First-principles data

We ran ωB97X-D3(BJ) on gaseous TaClBr4 (name: tetrabromochlorotantalum) and found that its energy of zero-point vibrations is 0.133 eV, its lowest harmonic vibrational frequency is 38 cm⁻¹ and its highest harmonic frequency ω_max is 378 cm⁻¹.

When gaseous [(MgF2)2]⁻ (doublet, rearranged, anion of: magnesium difluoride dimer) is calculated with ωB97X-D3(BJ), the energy of zero-point vibrations is 0.264 eV, the lowest harmonic vibrational frequency is 137 cm⁻¹ and the highest harmonic frequency ω_max is 700 cm⁻¹.

We ran ωB97X-D3(BJ) on gaseous InCl2(NH3)⁺ (singlet, cation of: amminedichloroindium) and found that its energy of zero-point vibrations is 1.127 eV, its lowest harmonic vibrational frequency is 54 cm⁻¹ and its highest harmonic frequency ω_max is 3556 cm⁻¹.

When gaseous MoCp(OMe)⁻ (doublet, anion of: (cyclopentadienyl)(methoxo)molybdenum) is calculated with ωB97X-D3(BJ), the energy of zero-point vibrations is 3.359 eV.

When gaseous InH2(OH2)⁻ (singlet, in loosely held pieces, anion of: aquadihydridoindium) is calculated with ωB97X-D3(BJ), the energy of zero-point vibrations is 0.888 eV, the lowest harmonic vibrational frequency is 79 cm⁻¹ and the highest harmonic frequency ω_max is 3706 cm⁻¹.

When gaseous ZrCl4(thf) (name: tetrachloro(tetrahydrofuran)zirconium) is calculated with ωB97X-D3(BJ), the energy of zero-point vibrations is 3.413 eV.

We ran ωB97X-D3(BJ) on gaseous MoO2(NMe2)2 (name: bis(dimethylamido)dioxomolybdenum) and found that its energy of zero-point vibrations is 4.678 eV.

When gaseous PbF3⁻ (singlet, anion of: lead trifluoride) is calculated with ωB97X-D3(BJ), the energy of zero-point vibrations is 0.109 eV.

We ran ωB97X-D3(BJ) on gaseous Ga(NEtMe)3⁻ (doublet, anion of: tris(ethylmethylamido)gallium) and found that its energy of zero-point vibrations is 8.947 eV.

When gaseous Sn(iPr)⁺ (singlet, cation of: isopropyltin) is calculated with ωB97X-D3(BJ), the energy of zero-point vibrations is 2.501 eV.

When gaseous IrClBr3⁻ (triplet, anion of: tribromochloroiridium) is calculated with ωB97X-D3(BJ), the energy of zero-point vibrations is 0.098 eV, the lowest harmonic vibrational frequency is 5 cm⁻¹ and the highest harmonic frequency ω_max is 358 cm⁻¹.

We ran ωB97X-D3(BJ) on gaseous PMe2(NCO) (name: (isocyanato)dimethylphosphine) and found that its energy of zero-point vibrations is 2.450 eV.

We ran ωB97X-D3(BJ) on gaseous MoHCl3 (name: trichlorohydridomolybdenum) and found that its energy of zero-point vibrations is 0.289 eV, its lowest harmonic vibrational frequency is 92 cm⁻¹ and its highest harmonic frequency ω_max is 2069 cm⁻¹.

When gaseous WPhCl5⁺ (doublet, cation of: pentachloro(phenyl)tungsten) is calculated with ωB97X-D3(BJ), the energy of zero-point vibrations is 2.655 eV.

We ran ωB97X-D3(BJ) on gaseous MoO2FCl⁺ (doublet, cation of: chlorofluorodioxomolybdenum) and found that its energy of zero-point vibrations is 0.255 eV, its lowest harmonic vibrational frequency is 163 cm⁻¹ and its highest harmonic frequency ω_max is 1067 cm⁻¹.

We ran ωB97X-D3(BJ) on gaseous Ru(EtCp)2 (name: bis(ethylcyclopentadienyl)ruthenium) and found that its energy of zero-point vibrations is 7.763 eV.

When gaseous Fe(OH)2⁺ (sextet, cation of: dihydroxoiron) is calculated with ωB97X-D3(BJ), the energy of zero-point vibrations is 0.654 eV, the lowest harmonic vibrational frequency is 108 cm⁻¹ and the highest harmonic frequency ω_max is 3895 cm⁻¹.

When gaseous Mo(EtCp)H2⁻ (quintet, anion of: (ethylcyclopentadienyl)dihydridomolybdenum) is calculated with ωB97X-D3(BJ) (remark: a ground state's spin is unsure), the energy of zero-point vibrations is 4.057 eV.

When gaseous Ta(OEt)⁻ (quartet, anion of: ethoxotantalum) is calculated with ωB97X-D3(BJ), the energy of zero-point vibrations is 1.881 eV.

When gaseous Mo(PhEt)⁻ (doublet, anion of: (ethylbenzene)molybdenum) is calculated with ωB97X-D3(BJ), the energy of zero-point vibrations is 4.279 eV.

When gaseous Se(CF3)Cl⁺ (doublet, cation of: chloro(trifluoromethyl)selenium) is calculated with ωB97X-D3(BJ), the energy of zero-point vibrations is 0.436 eV, the lowest harmonic vibrational frequency is 33 cm⁻¹ and the highest harmonic frequency ω_max is 1322 cm⁻¹.

When gaseous Nb(NEt2)2 (name: bis(diethylamido)niobium) is calculated with ωB97X-D3(BJ), the energy of zero-point vibrations is 7.553 eV.

We ran ωB97X-D3(BJ) on gaseous Zn(NEt2)⁻ (singlet, anion of: (diethylamido)zinc) and found that its energy of zero-point vibrations is 3.698 eV.

We ran ωB97X-D3(BJ) on gaseous Fe(CO)(NO)⁺ (triplet, cation of: carbonyl(nitrosyl)iron) (remark: a ground state's spin is unsure) and found that its energy of zero-point vibrations is 0.380 eV, its lowest harmonic vibrational frequency is 52 cm⁻¹ and its highest harmonic frequency ω_max is 2334 cm⁻¹.

When gaseous PbOF (name: fluorooxolead) is calculated with ωB97X-D3(BJ), the energy of zero-point vibrations is 0.076 eV.

When gaseous Zn(MeCp)2⁻ (doublet, rearranged, anion of: bis(methylcyclopentadienyl)zinc) is calculated with ωB97X-D3(BJ), the energy of zero-point vibrations is 5.988 eV.

When gaseous WCl2Br⁻ (quintet, anion of: bromodichlorotungsten) is calculated with ωB97X-D3(BJ), the energy of zero-point vibrations is 0.068 eV.

We ran ωB97X-D3(BJ) on gaseous SiMe3F⁺ (doublet, cation of: fluorotrimethylsilane) and found that its energy of zero-point vibrations is 3.020 eV.

When gaseous PbH4⁺ (doublet, in loosely held pieces, cation of: lead tetrahydride) is calculated with ωB97X-D3(BJ), the energy of zero-point vibrations is 0.636 eV, the lowest harmonic vibrational frequency is 174 cm⁻¹ and the highest harmonic frequency ω_max is 4202 cm⁻¹.

When gaseous Mo(CF3)F5 (name: pentafluoro(trifluoromethyl)molybdenum) is calculated with ωB97X-D3(BJ), the energy of zero-point vibrations is 0.744 eV.

When gaseous C2F3Br⁻ (doublet, anion of: bromotrifluoroethylene) is calculated with ωB97X-D3(BJ), the energy of zero-point vibrations is 0.458 eV, the lowest harmonic vibrational frequency is 19 cm⁻¹ and the highest harmonic frequency ω_max is 1781 cm⁻¹.

When gaseous SiCl(NH2)3⁺ (doublet, cation of: triaminochlorosilane) is calculated with ωB97X-D3(BJ), the energy of zero-point vibrations is 2.213 eV.